[PBEsol+D3] ZnSnO3 in No. 155, under biaxial strain of +2% in the (0001) plane, other dimensions fixed: strain energy = 12.00 meV per atom, average of the two in-plane principal stresses (tension taken as positive) = 8.074 GPa
[HSE03] Ta7WCN5 in No. 38: theoretical band gap E_g = 0.00 eV
[PBE] HgZn3Se2Te2 in No. 156 (remark: doubtful): isotropic shear modulus μ (Hill approximation) = 16.80 GPa, Hill-averaged Young's modulus = 44.79 GPa, C11 = 64.00 GPa, C12 = 37.53 GPa, C13 = 27.47 GPa, C33 = 90.15 GPa
[PBEsol] hexagonal Na3Bi in No. 194: lowest Γ-point phonon frequency excluding acoustic modes (imaginary reported as negative) = 32.99 cm^-1